Simulation summary

According to r2SCAN ΔSCF, a Ga atom (neighbours O at 1.81, 1.83, 1.86 and 1.98 Å; nearest metal Zn at 2.98 Å; 2.7 Å from the defect) at interstitial H (charge +1; as a hydroxyl; nearest metals Zn at 2.4 Å, Zn at 2.4 Å, Zn at 2.5 Å, Ga at 2.6 Å and Ga at 2.7 Å) in Ga-Zn-O in the amorphous phase (Ga:Zn at. ratio 1:1) (remark: not checked against measurements; a learned potential made the glass; includes a lasting rearrangement of the glass; without the cell's charged background, about 0.2 eV higher per unit of positive charge) has a core-level Ga 2p binding-energy shift (relative to its element's mean in the defect-free film) of 0.15 eV. At the transition-state theory on ωB97M-V//r2SCAN+rVV10 level, the reaction [C5H7O2]* + Mo(NtBu)2(NMe2)2 → NMe2* + [C5H7O2]Mo(NtBu)2(NMe2) (Mo(NtBu)2(NMe2)2 = bis(tert-butylimido)bis(dimethylamido)molybdenum) at a full inhibitor layer of acetylacetone (enol) (bound by Hacac + OH* → C5H7O2* + H2O; 3.6 per nm²) on amorphous Al2O3 with 7.2×10¹⁴ OH/cm² (lateral cell area 1.11 nm², under 10 Pa of gas) (remark: not checked against measurements; a lower path may exist; crowded by its periodic images; from a constrained structure, not a true saddle; one patch of a glass that a learned potential made; the final products' energy is unknown; the slab has a lower form; with estimated vibrations) shows a log10 of the net rate per site in s⁻¹, ignoring competing reactions (150 °C) of -65.5, a log10 of the net rate per site in s⁻¹, ignoring competing reactions (250 °C) of -54.1 and a log10 of the net rate per site in s⁻¹, ignoring competing reactions (350 °C) of -46.4. According to PBEsol on r2SCAN geometries, As on C's site at the extrinsic stacking fault on (111) in SiC (space group F-43m) (charge +1) (remark: not checked against measurements) has a segregation energy (on the site nearest the fault plane, negative if bound, from the side of the polar fault on which the guest's energy is lower) of 0.072 eV and a segregation energy (on the lowest site near the fault, negative if bound, from the side of the polar fault on which the guest's energy is lower) of 0.015 eV. At the r2SCAN+rVV10//rev-vdW-DF2 level, the reaction Ti(C2H5)F3* → Ti(C2H4)F3* + H* on Al-terminated γ-TiAl(110) (remark: this method puts whole depositions too far uphill; the slab's lower magnetic state isn't used) shows a reaction energy (each species adsorbed separately) of 0.26 eV. According to ωB97M-V//ωB97X-D3(BJ), gaseous SiMe2(iPr) (name: isopropyldimethylsilicon) has an adiabatic electron affinity of 1.06 eV. According to CCSD(T)//ωB97X-D3(BJ), gaseous MoO3 (name: molybdenum trioxide) (remark: not checked against measurements) has a vertical electron affinity of 2.85 eV, an adiabatic electron affinity of 3.13 eV and an anion vertical detachment energy of 3.23 eV. According to r2SCAN-D4//ωB97X-D3(BJ), the EI fragmentation Si(OH)2 + e⁻ → [OH]⁺ + Si(OH) + 2e⁻ (gas phase) (remark: not checked against measurements) has a thermochemical threshold energy at 0 K of 18.20 eV. According to ωB97M-V, the gas-phase reaction Ru(acac)3 → Ru(acac)2(CH3) + CH3C(O)CHCO (acac: acetylacetonate) (remark: this method missed its lab check on main-group barriers; a bond opens before this saddle, over an unknown barrier) has an activation enthalpy at 298 K (one step) of 246.3 kJ/mol and an activation entropy at 298 K and 1 bar (one step) of 1 J/(mol K). According to transition-state theory on ωB97M-V//r2SCAN+rVV10, the reaction O-H* + HfI4 → O-HfI3* + HI at a full inhibitor layer of ethanol (bound by EtOH + OH* → C2H5O* + H2O; 5.9 per nm²), less one molecule per cell, on amorphous HfO2 with 6.7×10¹⁴ OH/cm² (lateral cell area 1.19 nm², under 10 Pa of gas) (remark: not checked against measurements; a lower path may exist; an unconfirmed saddle; one patch of a glass that a learned potential made; with estimated vibrations) has a log10 of the net rate per site in s⁻¹, ignoring competing reactions (150 °C) of -7.2, a log10 of the net rate per site in s⁻¹, ignoring competing reactions (250 °C) of -6.2 and a log10 of the net rate per site in s⁻¹, ignoring competing reactions (350 °C) of -5.6. At the r2SCAN ΔSCF on r2SCAN+rVV10 geometries level, an Al atom (in AlCl2; bonded to 2 Cl, and to 3 Ir of the surface) of the adsorbed product of the step AlCl3 → AlCl2* + Cl* on adsorbate-free Ir(111) (adsorbate coverage of 0.98 per nm²) (remark: its lab check passed, but had no case like this; its calibration, in a metal, may not carry over; the product may have lower forms) shows a core-level Al 2p3/2 binding energy (from the Fermi level, calibrated to one measured line) of 73.07 eV. According to r2SCAN ΔSCF on r2SCAN+rVV10 geometries, a W atom (in C5O5W; bonded to 5 C, and to O of the surface) of reacted W(CO)6 (split into C5O5W (on Mo and O) and CO (on Mo)) on Mo(110), with half a layer of O in threefold hollows (2×1) (coverage 0.89 per nm²) (remark: its lab check passed, but had no case like this; its calibration, in a metal, may not carry over; other products may be lower; less sure for a transition metal in a compound) has a core-level W 4f7/2 binding energy (from the Fermi level, calibrated to one measured line) of 31.50 eV. According to ωB97M-V without VV10//ωB97X-D3(BJ), gaseous AlH2(NMe2) (name: (dimethylamido)dihydridoaluminium) has a dipole moment of 0.98 D.